formula; space group; system; theory; maximum host-atom displacement [angstrom]
Ge8S2Se3Te3; Pm, No. 6; neutral Te_i, calculated in a cell of 32 atoms; rVV10; 1.197
w-BN; -; neutral H_i, calculated in a cell of 36 atoms; GGA-PBEsol; 0.399